orthorhombic YPdZn (space group Pnma, No. 62), r2SCAN structure, axes b < a < c by HSE06 + Boltzmann transport with a constant mean free path (remark: the same calculation in r2SCAN missed its lab check; so anisotropic that a polycrystal's value can lie far from the mean) => Hall carrier concentration n_H at 295 K (from the magnitude of the mean R_H) 2.82 ×10²² cm⁻³, Hall mobility per nm of mean free path at 295 K 1.37 cm2/V·s
orthorhombic TaNi3, r2SCAN structure, axes a < c < b by PBEsol + Boltzmann transport with a constant mean free path (remark: the same calculation in r2SCAN missed its lab check; so anisotropic that a polycrystal's value can lie far from the mean) => Hall carrier concentration n_H at 295 K (from the magnitude of the mean R_H) 5.16 ×10²² cm⁻³, Hall mobility per nm of mean free path at 295 K 0.908 cm2/V·s
hexagonal TiAs (space group P63/mmc, No. 194), r2SCAN structure by LAK + Boltzmann transport with a constant mean free path (remark: the same calculation in r2SCAN missed its lab check) => Hall carrier concentration n_H at 295 K (from the magnitude of the mean R_H) 3.30 ×10²² cm⁻³, Hall mobility per nm of mean free path at 295 K 0.789 cm2/V·s
orthorhombic Zr2Ga3 (space group Fdd2, No. 43), r2SCAN structure, axes c < a < b by HSE06 + Boltzmann transport with a constant mean free path (remark: the same calculation in r2SCAN missed its lab check) => Hall carrier concentration n_H at 295 K (from the magnitude of the mean R_H) 1.34 ×10²² cm⁻³, Hall mobility per nm of mean free path at 295 K 2.36 cm2/V·s
D023-ZrGa3, r2SCAN structure by HSE06 + Boltzmann transport with a constant mean free path (remark: the same calculation in r2SCAN missed its lab check; so anisotropic that a polycrystal's value can lie far from the mean) => Hall carrier concentration n_H at 295 K (from the magnitude of the mean R_H) 6.64 ×10²² cm⁻³, Hall mobility per nm of mean free path at 295 K 0.506 cm2/V·s
orthorhombic Mg2Pb (space group Pnma, No. 62), r2SCAN structure, axes b < a < c by LAK + Boltzmann transport with a constant mean free path (remark: the same calculation in r2SCAN missed its lab check) => Hall carrier concentration n_H at 295 K (from the magnitude of the mean R_H) 1.55 ×10²² cm⁻³, Hall mobility per nm of mean free path at 295 K 1.61 cm2/V·s
LaPt4Ge12 (space group Im-3), r2SCAN structure by HSE06 + Boltzmann transport with a constant mean free path (remark: the same calculation in r2SCAN missed its lab check) => Hall carrier concentration n_H at 295 K (from the magnitude of the mean R_H) 2.57 ×10²² cm⁻³, Hall mobility per nm of mean free path at 295 K 1.43 cm2/V·s
cubic Li2CuSn (space group F-43m, No. 216), r2SCAN structure by r2SCAN + spin-orbit coupling + Boltzmann transport with a constant mean free path (remark: the same calculation in r2SCAN missed its lab check) => Hall carrier concentration n_H at 295 K (from the magnitude of the mean R_H) 2.85 ×10²² cm⁻³, Hall mobility per nm of mean free path at 295 K 1.94 cm2/V·s
monoclinic BaAs3 (space group C2/m, No. 12), r2SCAN structure, axes c < b < a by r2SCAN + Boltzmann transport with a constant mean free path (remark: this method missed its lab check; without dispersion, so weakly bound layers or chains may lie too far apart; its Fermi surface is small, so slight doping could change this greatly; it has a gap, or nearly one, in some functional, so may be no metal; so anisotropic that a polycrystal's value can lie far from the mean) => Hall carrier concentration n_H at 295 K (from the magnitude of the mean R_H) 0.0195 ×10²² cm⁻³, Hall mobility per nm of mean free path at 295 K 7.82 cm2/V·s
trigonal Pt2Ga3 (space group P-3m1, No. 164), r2SCAN structure by HSE06 + Boltzmann transport with a constant mean free path (remark: the same calculation in r2SCAN missed its lab check) => Hall carrier concentration n_H at 295 K (from the magnitude of the mean R_H) 1.66 ×10²² cm⁻³, Hall mobility per nm of mean free path at 295 K 2.29 cm2/V·s
monoclinic CaCu (space group P21/m, No. 11), r2SCAN structure, axes b < a < c by LAK + Boltzmann transport with a constant mean free path (remark: the same calculation in r2SCAN missed its lab check; so anisotropic that a polycrystal's value can lie far from the mean) => Hall carrier concentration n_H at 295 K (from the magnitude of the mean R_H) 1.64 ×10²² cm⁻³, Hall mobility per nm of mean free path at 295 K 2.09 cm2/V·s
cubic SrBi3 (space group Pm-3m, No. 221), r2SCAN structure by HSE06 + Boltzmann transport with a constant mean free path (remark: the same calculation in r2SCAN missed its lab check; without dispersion, so weakly bound layers or chains may lie too far apart) => Hall carrier concentration n_H at 295 K (from the magnitude of the mean R_H) 4.68 ×10²² cm⁻³, Hall mobility per nm of mean free path at 295 K 1.02 cm2/V·s